{"formula": "Sn for Si in plane 1 (site 1, with 3 Ti, 2 Ge and 1 Si as neighbours) at a contact of amorphous Ti0.62(Si,Ge)0.38 on Si0.5Ge0.5, sample 3", "xc": "a tunnelling model on HSE06 + SOC", "log10(contact resistivity in ohm-cm²)": -8.82}